Simulation summary

Q: What does HSE06 give for interstitial P in HfZrO4 (P-1) (an ordered alloy, with the pure elements as reservoirs) (remark: a lower state may be missing; not checked against measurements)?
A: The formation energy ΔE_f with the Fermi level at the center of the bandgap is 1.75 eV, the thermodynamically stable charge state at E_F = E_VBM + E_g/2 is 3 e, the formation energy at the VBM for charge state +3 is -6.43 eV, the formation energy at the VBM for charge state +1 is 0.80 eV, the formation energy at the VBM for charge state -1 is 9.14 eV and the formation energy at the VBM for charge state -3 is 18.12 eV.

Task: estimate the HSE06 on r²SCAN geometries result for a Zn atom (bonded to 4 O; 3.24 Å from the defect) at interstitial H (charge -1; as H on metal; nearest metals In at 1.7 Å, Zn at 3.2 Å, Ga at 3.4 Å, Ga at 3.7 Å and Zn at 3.8 Å) in amorphous InGaZnO4 with a low mass density of 4.75 g cm⁻³ (remark: such values missed their lab check; a learned potential made the glass; usually not the lowest form at this charge).
Answer: ⁶⁷Zn quadrupolar coupling constant C_Q 31.7 MHz

Q: What does transition-state theory with Eckart tunneling on r²SCAN-D4//ωB97X-D3(BJ) give for the gas-phase reaction Si(OCH3)3(CH2CH2CH3) + cyclo[CH2SiH2CH2SiH2] → Si(OCH3)2(CH2CH2CH3)(CH2SiH2CH2SiH2OCH3) (second reactant: a molecular model of a carbosilane ring of two Si; surface modeled: a low-k organosilicate) (remark: not checked against measurements)?
A: The log10 k at 100 °C (high-pressure limit, k in cm³ molecule⁻¹ s⁻¹) is -38.1, the log10 k at 200 °C (high-pressure limit, k in cm³ molecule⁻¹ s⁻¹) is -33.6, the log10 k at 300 °C (high-pressure limit, k in cm³ molecule⁻¹ s⁻¹) is -30.6 and the log10 k at 400 °C (high-pressure limit, k in cm³ molecule⁻¹ s⁻¹) is -28.5.

Q: What does HSE06 give for the Cu(Ca)–V(Ca) center in cubic calcium fluoride (at the global minimum of its migration energy profile) (remark: a rival form or path lies close; the supercell may bias an open shell's anisotropy; not checked against measurements)?
A: The min eig(P_ij), elastic dipole tensor, q = -2, E_F − E_VBM = 0 (positive for expansion) is 4.7 eV, the intermediate principal value of the elastic dipole tensor (positive = expansive) for charge state -2, Fermi level at the VBM is 5.2 eV and the largest principal elastic dipole component, q = -2, Fermi level referenced to and set at the VBM (positive sign for lattice dilation) is 12.2 eV.

Task: estimate the ωB97M-V//ωB97X-D3(BJ) result for the gas-phase reaction MoCl(NH2)⁻ → Mo(NH2)⁻ + Cl (remark: not checked against measurements; a ground state's spin is unsure).
Answer: D(0 K) 4.97 eV

Task: estimate the B2GP-PLYP-D3(BJ)//ωB97X-D3(BJ) result for the gas-phase dissociation TiF4(NHMe2) → TiF4 + HNMe2 (remark: not checked against measurements).
Answer: energy required to break the bond at T = 0 K 1.01 eV

Q: What does r2SCAN give for wurtzite AlN co-doped with Ca (16.7% of cation sites) and Ti (16.7% of cation sites) ((0001) growth plane, +3% biaxial strain, disorder represented by a single quasi-random Al32Ca8Ti8N48 supercell) (remark: not checked against measurements)?
A: The unit-cell edge length a is 3.352 angstrom and the c lattice parameter is 4.961 angstrom.

Task: estimate the r²SCAN-D4/SMD//B3LYP-D4 result for the aqueous cleavage of the Si-O bond of SiF3-OSO2OH (a cluster model of SiO2 in sulfuric acid) by acid hydrolysis with H3O⁺ (with 3 extra explicit water molecules and 1 M etchant, via an associative route) (remark: this method missed its lab check; a lower path may exist; probably too high, as the hydronium must stay beside the bond).
Answer: ΔG‡ at 25 °C (maximum rise in G from the reactants or any prior minimum) 27.2 kJ/mol and log10 of the pseudo-first-order Eyring rate constant per bond in s⁻¹ at 25 °C and 1 mol/L etchant 8.0

Q: What does DD-PBE0 on HSE06 geometries give for a vacancy of Ga in zinc-blende GaP (F-43m) (charge -2, spin 1/2, about C3v symmetry, nucleus: P with 4 Ga at 2.36 to 2.39 Å, 3.83 Å from the atom with the most spin, mean of 3 alike)?
A: The Voronoi atomic spin population ρ is 0.042 electrons.

Q: What does r2SCAN give for an O atom (bonded to 1 In, 1 Ga and 1 Zn; 2.91 Å from the defect) at interstitial H (charge +1; as a hydroxyl; nearest metals Ga at 2.2 Å, Ga at 2.5 Å, Ga at 2.7 Å, In at 2.8 Å and Ga at 3.3 Å) in amorphous In-Ga-Zn oxide (In:Ga:Zn = 2:2:1) (remark: not checked against measurements; a learned potential made the glass; without the cell's charged background, about 0.2 eV higher per unit of positive charge; with the core hole its sign may differ)?
A: The O 1s binding energy shift without final-state effects, relative to the O average in the defect-free film is 0.10 eV and the initial-state ΔBE(O 1s) vs. the same atom without the defect is 0.21 eV.

Task: estimate the rev-vdW-DF2//r²SCAN+rVV10 result for the reaction MoO2Cl2 → MoO2Cl2* (between the inhibitors) at a full inhibitor layer of butanethiol (bound by BuSH → C4H9S* + ½ H2; 5.7 per nm²), less one molecule per cell, on clean Ru(0001) surface (1.57 nm² supercell) (remark: not checked against measurements).
Answer: reaction energy from the separated reactants to the adsorbed products -2.54 eV

Q: What does r²SCAN-D4//PBE0-D3(BJ) give for the gas-phase reaction Si(NC4H8)(OMe)3 → Si(OMe)3 + NC4H8 (NC4H8: pyrrolidino) (remark: not checked against measurements)?
A: The bond dissociation enthalpy (BDE) at 298 K is 383.7 kJ/mol.